Computed values

hydroxylated hexagonal La$_2$O$_3$(0001) with a surface OH concentration of 10.0 × 10¹⁴ cm⁻², reaction O-H* + O-AlCl2* → (O)2AlCl* + HCl (later ligand exchange; following O-H* + AlCl3 → O-AlCl2* + HCl; the grafted Al is bonded to one O and one OH of the surface), 1.20 nm² cell | r²SCAN+rVV10 (remark: the initial surface has a lower form; the saddle covers only part of the step) | ΔZPE‡: 0.00 eV
hydroxylated α-Al2O3(0001), with 15.3 bridging OH per nm², reaction O-Si(OEt)3* + H2O → O-Si(OH)(OEt)2* + EtOH (co-reactant's ligand exchange; following O-H* + Si(OEt)4 → O-Si(OEt)3* + EtOH; the grafted Si is bonded to one O of the surface), 1.37 nm² cell | r²SCAN+rVV10 | change in zero-point energy from the adsorbed initial state to the transition state: -0.01 eV | ZPE correction to the TS energy (relative to separated reactants): 0.09 eV | change in zero-point energy upon adsorption, before any reaction: 0.10 eV | ZPE contribution to ΔE$_{rxn}$ (separated products relative to separated reactants): 0.07 eV